Calculated properties

Q: What does WC give for PtAl [P3m1]?
A: The E_f is -0.57 eV per atom.
In the lab, PtAl (P213) shows a formation enthalpy of -47.95 kcal/mol (298 K).

Q: What does PBEsol give for PbGeSi₂O₈ [Immm, No. 71]?
A: The CBM effective mass is 0.24 m_e.